Computed values

At the hybrid DFT (HSE06) level, a B-for-P substitution in ordered In0.25Al0.75P (P-43m) (chemically ordered alloy) shows a dNN(B–Al) at q = +1 of 2.33 Å, a boron displacement from the lattice site in the +1 charge state of 0.05 Å, a dNN(B–Al) at q = 0 of 2.18 Å, a boron displacement from the lattice site in the 0 charge state of 0.07 Å, a dNN(B–Al) at q = -1 of 2.12 Å and a boron displacement from the lattice site in the -1 charge state of 0.10 Å.